Simulation summary

α-quartz GeO2 in P3121, vacancy of Ge, charge -1, spin 1/2, about C1 symmetry, nucleus: Ge with 4 O at 1.74 to 1.77 Å, 1.77 Å from the atom with the most spin by HSE06 hybrid DFT (remark: this charge is never the stable one) => e²qQ/h of ⁷³Ge 7.03 MHz, η_EFG 0.86, integrated spin magnetization in the atom's Voronoi volume -0.006 electrons, spin-up minus spin-down s occupation in the atom's PAW sphere -0.008 electrons, net p-electron spin within the atom's projector augmented-wave sphere -0.013 electrons, d-orbital spin population in the atom's PAW sphere 0.008 electrons
alpha-quartz SiO2 in P3221, As on Si's site next to Ge on Si's site, charge 0, spin 1/2, about C1 symmetry, nucleus: Ge with 4 O at 1.71 to 1.75 Å, part of the defect, 3.0 Å from the atom with the most spin by r²SCAN on HSE06 geometries (remark: this charge is never the stable one) => e²qQ/h of ⁷³Ge -11.1 MHz, integrated spin magnetization in the atom's Voronoi volume -0.003 electrons
beta-silicon nitride, carbon-germanium pair (CN–GeSi), charge 0, spin 1/2, on the N site with 3 Si at a mean 1.73 Å, about Cs symmetry, nucleus: Ge with 3 N at 1.82 Å and 1 C at 1.86 Å, part of the defect, 1.86 Å from the atom with the most spin by PBEsol on HSE06 geometries => e²qQ/h of ⁷³Ge 39.6 MHz, integrated spin magnetization in the atom's Voronoi volume 0.010 electrons